Task: estimate the PET-OMat-S (machine-learned potential) result for SnCd2Te3 in I4/mmm.
Answer: volume 30.1 Å3/atom

Task: estimate the MACE-MPA-0 (machine-learned potential) result for Pb3ZrHf2O9 in Cm.
Answer: volume 14.9 Å3/atom